Within AM05, the (110) surface plane of molybdenum nickel silicide (MoNiSi) [F-43m] (film 9.9 angstroms in thickness) is found to have an electronic density of states near the Fermi level (within about 0.2 eV) of 1.224 states/eV per atom, a spin polarization ratio near the Fermi energy of 37.05 % and a max. atomic spin moment m<sub>s</sub> of 0.780 Bohr magnetons.
Within MS2, substitutional cadmium on the indium site (site 2 of 2) in Sc<sub>3</sub>In<sub>2</sub>Ga<sub>3</sub> intermetallic [P-6m2] (25% Cd doping) is found to have an electronic density of states near the Fermi level (within about 0.4 eV) of 0.757 states/eV per atom.
The (110) surface plane of orthorhombic tridymite (silica) [C222<sub>1</sub>] (film 13.2 angstroms in thickness) was studied in DFT-PBE, where its ionization energy equals 6.54 eV. Experimentally, SiO2 (amorphous) has an ionisation energy of 9.4 eV.
The (010) surface plane of orthorhombic KCNS (film 6.6 angstroms in thickness) was studied in r2SCAN+rVV10, where its E<sub>vac</sub> − E<sub>CBM</sub> equals 1.58 eV.
bcc iron was studied in DFT-r2SCAN, where its electronic density of states near the Fermi level (within about 0.2 eV) equals 0.717 states/eV per atom, its ⟨v<sub>F</sub>⟩ equals 4.405 10⁵ m/s, its spin polarization ratio near the Fermi energy equals -55.79 % and its max. atomic spin moment m<sub>s</sub> equals 2.597 Bohr magnetons. When Fe (Im-3m) is measured, the ordered moment is 2.18 μB (for Fe, spin moment, 3d plus 4s, neutron diffraction).
The (100) surface of MgGeO3 [C2/m] (21.3 Å film) was studied in DFT-PBEsol, where its mean nearest-neighbour distance equals 1.874 angstrom, its separation of the film's two opposite outermost atomic planes equals 20.23 angstrom and its shortest interatomic distance d<sub>min</sub> equals 1.756 angstrom.
Within r2SCAN+rVV10, SnPbGe<sub>2</sub>F<sub>8</sub> [P1] is found to have a computed energy gap of 4.02 eV.
Within DFT-PBE, the (010) surface of Ge2STe [Cm] (8.1 Å film) is found to have a mean nearest-neighbour distance of 2.527 angstrom, a separation of the film's two opposite outermost atomic planes of 6.377 angstrom and a shortest interatomic distance d<sub>min</sub> of 2.386 angstrom.
Within PET-OMAD-S (machine-learned potential), Cd8Te6SeS [F-43m] is found to have an E<sub>f</sub> of -0.42 eV/atom.
Sb<sub>3</sub>As<sub>5</sub>O<sub>12</sub> [P1] was studied in rSCAN, where its computed energy gap equals 3.59 eV.
Within rev-vdW-DF2, the (10-10) surface plane of AuCuSn<sub>2</sub> intermetallic [P-3m1] (film 3.7 angstroms in thickness) is found to have a workfunction of 4.49 eV.
A two-dimensional (2D) nanosheet of CdI<sub>2</sub>O<sub>6</sub> [P2<sub>1</sub>2<sub>1</sub>2<sub>1</sub>] (layer count 2) was studied in PBE+D3(BJ), where its mean nearest-neighbour distance equals 1.899 angstrom, its separation of the outermost nuclei along the surface normal equals 16.15 angstrom and its avg. interlayer spacing equals 8.664 angstrom.